{"formula": "orthorhombic GeS", "sg": "Pnma", "xc": "HISS", "calculated maximum bandgap in the neighbourhood of the Fermi energy [eV]": 1.972, "calculated gap between the highest occupied and lowest unoccupied levels [eV]": 1.972, "experiment": "band gap 1.65 eV"}
{"formula": "CrPO4F", "sg": "C2/c", "xc": "HSEsol", "remark": "doubtful", "calculated maximum bandgap in the neighbourhood of the Fermi energy [eV]": 1.351}